Calculated properties

r2SCAN with half a core hole gives an O atom (neighbours Ga at 1.91 Å (which has 4 O), Zn at 1.98 Å (4 O), Zn at 2.12 Å (4 O), Zn at 2.13 Å (5 O); 2.46 Å from the defect) at an O vacancy (charge +2; the missing O was bonded to 1 In, 1 Ga and 2 Zn; nearest metals Zn at 1.5 Å, Ga at 2.3 Å, In at 2.4 Å, Ga at 3.2 Å and Zn at 3.3 Å) in a-InGaZnO4 at a low density of 5.53 g/cm³ (1 eV broadening, energies calibrated against the measured ZnO peak) (remark: such values missed their lab check; a learned potential made the glass) a X-ray absorption onset E_onset at the O K edge (0.25 Mb criterion) of 531.95 eV, a spectral centroid Ec of the oxygen K-edge absorption in the range 528 to 548 eV of 538.60 eV, an O K-edge XANES peak energy (peak 1 of 2) of 536.1 eV and a position of the 2nd of 2 oxygen K-edge absorption peaks of 538.7 eV.
LAK with a full core hole on r2SCAN geometries predicts that an O atom (neighbours Zn at 1.98 Å (which has 4 O), Zn at 2.00 Å (5 O), Zn at 2.08 Å (4 O), In at 2.18 Å (5 O); 2.71 Å from the defect) at an O vacancy (charge +2; the missing O was bonded to 2 In and 1 Zn; nearest metals Zn at 2.3 Å, In at 2.3 Å, In at 2.8 Å, In at 3.1 Å and In at 3.2 Å) in amorphous In-Ga-Zn-O (In:Ga:Zn = 2:1:3) (1 eV broadening, energies calibrated against the measured ZnO peak) (remark: such values missed their lab check; a learned potential made the glass) has a X-ray absorption onset E_onset at the O K edge (0.25 Mb criterion) of 531.35 eV, a spectral centroid Ec of the oxygen K-edge absorption in the range 528 to 548 eV of 538.44 eV, an O K-edge XANES peak energy (peak 1 of 3) of 534.3 eV, a position of the 2nd of 3 oxygen K-edge absorption peaks of 540.1 eV and an O K-edge XAS peak energy E_peak (3rd of 3) of 544.6 eV.